{"formula": "orthorhombic K3TiS3", "sg": "Cmce", "xc": "DFT (r2SCAN)", "density ρ [g/cm³]": 2.16, "E_compound − E_competing phases [meV/atom]": 10, "cohesive energy [eV atom⁻¹]": 3.81}
{"formula": "monoclinic Ge2Nb2O7", "sg": "P2_1", "xc": "DFT (r2SCAN)", "surface oxygen vacancy formation energy [eV]": 4.58}